DFT results

[r²SCAN] a-InGaZnO4 (low density, 5.53 g/cc), O atom (bonded to 1 In, 1 Ga and 2 Zn; 2.72 Å from the defect) at interstitial H (charge +1; as a hydroxyl; nearest metals In at 2.6 Å, In at 2.7 Å, Zn at 2.8 Å, Zn at 3.0 Å and In at 3.1 Å) (remark: such values missed their lab check; a learned potential made the glass; the sign means little, as η is near 1): oxygen-17 quadrupolar coupling C_Q = -1.59 MHz, quadrupolar asymmetry = 0.99